## amorphous InGaZnO4, Ga atom (with a share of the trapped electrons; neighbours O at 1.82, 1.87 and 1.94 Å; nearest metal In at 2.57 Å; 2.69 Å from the defect) at an O vacancy holding one H (charge -1; as H on metal; the missing O was bonded to 1 In, 1 Ga and 2 Zn; nearest metals Zn at 1.9 Å, Zn at 2.1 Å, In at 2.7 Å, Ga at 2.7 Å and Zn at 3.1 Å)
HSE06 ΔSCF on r2SCAN geometries results
remark: not checked against measurements; a learned potential made the glass; metals trap two of the electrons, and in HSE06 such forms are almost never as stable as charge +1; without the cell's charged background, about 0.2 eV higher per unit of positive charge
Ga 2p core-level binding energy shift relative to the Ga average in the defect-free film: -0.70 eV

## amorphous multicomponent oxide with In, Ga and Zn cations in a mole ratio of 1:4:1, Ga atom (neighbours O at 1.88, 1.95, 1.96 and 2.21 Å; H at 1.53 Å; nearest metal Ga at 3.05 Å; 1.53 Å from the defect) at an O vacancy holding two H (charge 0; as two H on metals; the missing O was bonded to 1 In and 2 Ga; nearest metals Ga at 2.1 Å, Ga at 2.4 Å, In at 2.5 Å, Ga at 2.9 Å and Ga at 3.3 Å)
HSE06 ΔSCF on r2SCAN geometries results
remark: not checked against measurements; a learned potential made the glass
Ga 2p core-level binding energy shift relative to the Ga average in the defect-free film: -0.57 eV

## GaAs, F-on-As substitution (FAs), charge +2, atom: Ga with 1 F at 2.06 Å and 3 As at 2.42 to 2.49 Å, 2.1 Å from the defect
HSE06 ΔSCF on r2SCAN geometries results
remark: such values missed their lab check, which had only other elements; one k-point can split like atoms by about 0.3 eV
Ga 2p core-level shift relative to the perfect crystal: 1.02 eV

## non-crystalline Ga2O3, Ga atom (with a share of the trapped electrons; neighbours O at 1.90, 1.94, 2.07 and 2.34 Å; nearest metal Ga at 2.46 Å; 1.66 Å from the defect) at an O vacancy (charge 0; the missing O was bonded to 3 Ga; nearest metals Ga at 1.1 Å, Ga at 1.7 Å, Ga at 2.6 Å, Ga at 3.1 Å and Ga at 3.5 Å)
r2SCAN ΔSCF results
remark: not checked against measurements; a learned potential made the glass
Ga 2p core-level binding energy shift relative to the Ga average in the defect-free film: 0.03 eV

## GaN, interstitial H atom paired with the N self-interstitial (H(i)–N(i)), charge 0, atom: Ga with 4 N at 1.86 to 1.94 Å, 2.8 Å from the defect
r2SCAN ΔSCF results
remark: such values missed their lab check, which had only other elements
Ga 2p core-level shift relative to the perfect crystal: -0.28 eV
initial-state term of ΔEB(Ga 2p) (defective minus perfect crystal): -0.24 eV
screening contribution to the Ga 2p binding-energy shift with respect to the pristine crystal: -0.04 eV

## amorphous multicomponent oxide with In, Ga and Zn cations in a mole ratio of 1:1:2, Ga atom (neighbours O at 1.80, 1.84 and 1.86 Å; H at 1.60 Å; nearest metal In at 2.83 Å; 1.6 Å from the defect) at an O vacancy holding one H (charge +1; as H on metal; the missing O was bonded to 2 Ga and 1 Zn; nearest metals Ga at 1.7 Å, Ga at 1.9 Å, Zn at 2.0 Å, In at 3.2 Å and Zn at 3.4 Å)
LAK ΔSCF on r2SCAN geometries results
remark: not checked against measurements; a learned potential made the glass; without the cell's charged background, about 0.2 eV higher per unit of positive charge
Ga 2p core-level binding energy shift relative to the Ga average in the defect-free film: 0.17 eV

## amorphous multicomponent oxide with In, Ga and Zn cations in a mole ratio of 2:2:1, Ga atom (with a share of the trapped electrons; neighbours O at 1.84, 1.92 and 2.02 Å; nearest metal In at 2.64 Å; 3.41 Å from the defect) at interstitial H (charge -1; as a hydroxyl; nearest metals Ga at 2.7 Å, In at 2.7 Å, In at 2.8 Å, In at 2.9 Å and In at 3.1 Å)
HSE06 ΔSCF on r2SCAN geometries results
remark: not checked against measurements; a learned potential made the glass; metals trap two of the electrons, and in HSE06 such forms are almost never as stable as charge +1; without the cell's charged background, about 0.2 eV higher per unit of positive charge
Ga 2p core-level binding energy shift relative to the Ga average in the defect-free film: -0.63 eV

## amorphous Ga-Zn oxide (Ga:Zn = 2:1), Ga atom (with a share of the trapped electrons; neighbours O at 1.81, 1.93 and 1.99 Å; nearest metal Ga at 2.59 Å; 1.4 Å from the defect) at an O vacancy (charge 0; the missing O was bonded to 2 Ga and 2 Zn; nearest metals Ga at 1.4 Å, Ga at 1.6 Å, Zn at 2.1 Å, Zn at 2.6 Å and Ga at 3.4 Å)
HSE06 ΔSCF on r2SCAN geometries results
remark: not checked against measurements; a learned potential made the glass
Ga 2p core-level binding energy shift relative to the Ga average in the defect-free film: -0.38 eV